* Si(CH3)(N(C(CH3)(NCH(CH3)2))(CH(CH3)2)) adsorbed on Cu(111): rev-vdW-DF2 adsorbate net charge from Bader charge analysis 0.19 e, work-function difference between the surface with and without the adsorbate, one adsorbate per 1.41 nm² -1.25 eV, harmonic ν_max of the adsorbate 3086 cm-1
* atomic O adsorbed on α-quartz SiO2(0001) with 9.7 geminal silanols per nm², coverage 0.70 per nm²: r2SCAN+rVV10 (remark: at best metastable, as a reacted form is lower in r2SCAN+rVV10; a bond of the surface opens) Q_Bader(adsorbate), net -0.85 e, vacuum level shift ΔE_vac due to adsorption 0.12 eV, magnitude of the net Hirshfeld spin moment on the adsorbate 0.00 μB
* Mo(N(CH3)2)4 adsorbed on Mo(110) precovered with 4.6 NH per nm², lateral cell area: 1.75 nm²: rev-vdW-DF2 adsorbate net charge from Bader charge analysis -0.70 e, change in work function due to adsorption -0.76 eV, harmonic ν_max of the adsorbate 3101 cm-1
* HBr on hydroxylated α-Al2O3(0001) with 15.3 bridging OH per nm², adsorbed without dissociation, 0.73/nm²: r2SCAN+rVV10 (remark: at best metastable, as a reacted form is lower in r2SCAN+rVV10) Q_Bader(adsorbate), net -0.07 e, vacuum level shift ΔE_vac due to adsorption 0.66 eV
* SiH4 on an otherwise clean W(110) surface, adsorbed without dissociation, 0.88/nm²: r2SCAN+rVV10 (remark: partly dissociated, with a bond stretched by over 18%; at best metastable, as a reacted form is lower in r2SCAN+rVV10) Q_Bader(adsorbate), net -0.73 e, adsorbate-induced work function change -0.24 eV
* SiBr4 adsorbed on bare Si(100), with buckled dimers (p(2×2)), coverage 0.85 per nm², intact: r2SCAN+rVV10 (remark: at best metastable, as a reacted form is lower in r2SCAN+rVV10) Q_Bader(adsorbate), net 0.01 e, vacuum level shift ΔE_vac due to adsorption -0.46 eV
* Mo(NMe2)4 adsorbed on bare monoclinic WO3(001), adsorbed without dissociation, 0.92/nm²: r2SCAN+rVV10 (remark: the gap nearly closes, so it's sensitive to the cell and method) Q_Bader(adsorbate), net 0.93 e, vacuum level shift ΔE_vac due to adsorption -2.55 eV, magnitude of the net Hirshfeld spin moment on the adsorbate 0.94 μB
* SiMe3Cl adsorbed on diamond(100)-(2×1), with one H on each dimer atom, coverage 0.99 per nm², intact: r2SCAN+rVV10 Q_Bader(adsorbate), net 0.00 e, vacuum level shift ΔE_vac due to adsorption -0.28 eV
* Ti(HBr)(NH)Br3 on the N/Ti-terminated (100) surface of TiN: rev-vdW-DF2 adsorbate net charge from Bader charge analysis -1.02 e, work-function difference between the surface with and without the adsorbate, one adsorbate per 1.07 nm² 0.78 eV, harmonic ν_max of the adsorbate 3401 cm-1
* single-atom H adsorbate on the Pt(111) facet: rev-vdW-DF2 adsorbate net charge from Bader charge analysis -0.05 e, work-function difference between the surface with and without the adsorbate, one adsorbate per 1.29 nm² -0.02 eV, harmonic ν_max of the adsorbate 1019 cm-1
* Rh(cod) adsorbed on Rh(111) precovered with 4.0 N per nm², 1.01 nm² cell, cod: 1,5-cyclooctadiene: rev-vdW-DF2 adsorbate net charge from Bader charge analysis 0.51 e, change in work function due to adsorption -1.38 eV, harmonic ν_max of the adsorbate 3042 cm-1
* CH3CH2O adsorbed on Ru(0001) in the presence of 1.3 preadsorbed ethylbenzene molecules per nm², 1.59 nm² cell, PhEt: ethylbenzene: rev-vdW-DF2 adsorbate net charge from Bader charge analysis -0.51 e, change in work function due to adsorption -0.24 eV, harmonic ν_max of the adsorbate 3003 cm-1